Simulation summary

ZrNbSn2Se8 (Pm) by rev-vdW-DF2 → density of states within about 0.4 eV of the Fermi level 0.319 states/eV per atom
La<sub>2</sub>Pt<sub>3</sub>PdSn<sub>2</sub> (P3m1), neutral Pd vacancy, supercell size: 32 atoms by r2SCAN → density of states within about 0.4 eV of the Fermi level 0.582 states/eV per atom
LiMn<sub>3</sub>S<sub>4</sub>F<sub>2</sub> (P-3m1), Sn dopant on a Mn site (next to 3 F and 3 S), substitution level 1/9 by LDA → density of states within about 0.4 eV of the Fermi level 0.288 states/eV per atom, spin polarisation near the Fermi level 10.12 %, net spin moment of the cell 32.39 μB, largest spin moment on one atom 4.484 μB
HfTa<sub>3</sub>C<sub>4</sub> (I4/mmm), neutral Ta vacancy (site 2 of 2), supercell size: 32 atoms by PBEsol → density of states within about 0.4 eV of the Fermi level 0.256 states/eV per atom